Calculated properties

r2SCAN+rVV10 gives Y$_{8}$GeAs$_{3}$Te$_{3}$ (space group R-3m) a colour parameter L* of 59, an a* (CIELAB colour) of 5, a CIE 1976 b* coordinate of -6 and a CIELAB chroma C* of 8.